DFT results

## tetragonal LaMnCoGe2 [No. 119]
r2SCAN meta-GGA results
electric field gradient V_zz at La: -1.43 ×10²¹ V/m²
electric field gradient asymmetry η at the lanthanum nucleus: 0.00
La quadrupolar coupling constant C_Q (absolute value): 7.12 MHz
highest La NQR frequency: 1.53 MHz
electric field gradient V_zz at Mn: -0.70 ×10²¹ V/m²
electric field gradient asymmetry η at the manganese nucleus: 0.00

## monoclinic Na2CrVSe4 [No. 10]
r2SCAN meta-GGA results
volume per atom: 21 Å³ per atom

## tetragonal LaAu2Ge2 [No. 129]
r2SCAN meta-GGA results
reflectance at a wavelength of 450 nm: 54 %
reflectance at a wavelength of 550 nm: 55 %
reflectance at a wavelength of 633 nm: 54 %
reflectance at a wavelength of 650 nm: 54 %

## triclinic Ni5(SeO3)4Cl2 [No. 2]
r2SCAN+U results
per-atom electron population of the occupied Ni(3d) states: 8.2
Ni 3d-band center vs. VBM (occupied states): -2.74 eV
per-atom electron population of the occupied Se(4p) states: 2.1
Se 4p-band center vs. VBM (occupied states): -5.15 eV
per-atom electron population of the occupied Cl(3p) states: 5.6
Cl 3p-band center vs. VBM (occupied states): -1.63 eV

## In2ZrS3 [P21/m]
r2SCAN+rVV10 shifted to the HSE06 gap results
index of refraction at 589 nm for light polarized 36° from the c-axis: 3.99
refractive index at 589 nm in a direction 26° from the a axis: 3.71
refractive index at 589 nm for light polarized along b: 4.25

## monoclinic TaSe3 [No. 11]
r2SCAN+rVV10 results
free-carrier plasma frequency: 1.94 eV
root mean square (RMS) electron velocity on the Fermi surface: 4.54 ×10⁵ m/s
ρλ: 60.3 ×10⁻¹⁶ Ω m²
plasma frequency along the direction where it is lowest: 0.62 eV
largest principal value of ω_p: 3.15 eV
product of bulk resistivity and mean free path (ρ_0λ) along the optimal axis: 23.1 ×10⁻¹⁶ Ω m²

## Mg2MnNi3 [P63/mmc]
r2SCAN meta-GGA results
average atomic basin volume of magnesium from Bader analysis: 5.8 Å^3
average atomic basin volume of manganese from Bader analysis: 15.3 Å^3
average atomic basin volume of nickel from Bader analysis: 18.1 Å^3

## orthorhombic YbPdGe2 [No. 71]
r2SCAN meta-GGA results
imaginary dielectric function ε_2 (interband only) at 3 eV: 11
imaginary dielectric function ε_2 (interband only) at 5 eV: 8.6

## rhombohedral Na4Tb3PuS8 [No. 166]
r2SCAN meta-GGA results
formation energy per atom: -2.1 eV atom⁻¹

## monoclinic Li3Mg(CO3)(PO4) [No. 4]
r2SCAN meta-GGA results
mean Bader charge on lithium atoms: 0.91 e
mean Bader charge on magnesium atoms: 1.77 e
mean Bader charge on carbon atoms: 2.36 e
mean Bader charge on phosphorus atoms: 3.88 e
mean Bader charge on oxygen atoms: -1.54 e

## trigonal ZnTiWO6 [No. 163]
r2SCAN meta-GGA results
energy above the ground-state hull: 85 meV atom⁻¹
atomization energy per atom: 5.91 eV atom⁻¹
density: 6.66 g/cc
DFT+SOC formation energy: -2.445 eV atom⁻¹

## LaMgSb2 [P4/nmm]
r2SCAN+rVV10 results
mean Bader charge on lanthanum atoms: 1.43 e
mean Bader charge on magnesium atoms: 1.52 e
mean Bader charge on antimony atoms: -1.47 e

## Rb3Ce2USe6 [C2/m]
r2SCAN+rVV10 results
per-atom electron population of the occupied U(5f) states: 3.2
U 5f-band center vs. VBM (occupied states): -0.13 eV
per-atom electron population of the occupied Se(4p) states: 4.8
Se 4p-band center vs. VBM (occupied states): -3.15 eV

## Rb2KInBr6 [P21/c]
r2SCAN+rVV10 results
calculated direct band gap: 3.47 eV

## tetragonal HfCoGa5 [No. 123]
r2SCAN meta-GGA results
Re ε_r at 633 nm wavelength: 1.8
optical dielectric constant (imaginary part, 633 nm): 21

## ScRh4PdGa2 [P4/mmm]
r2SCAN meta-GGA results
electric field gradient V_zz at Sc: -0.17 ×10²¹ V/m²
electric field gradient asymmetry η at the scandium nucleus: 0.00
Sc quadrupolar coupling constant C_Q (absolute value): 0.909 MHz
highest Sc NQR frequency: 0.195 MHz
electric field gradient V_zz at Rh: -2.06 ×10²¹ V/m²
electric field gradient asymmetry η at the rhodium nucleus: 0.07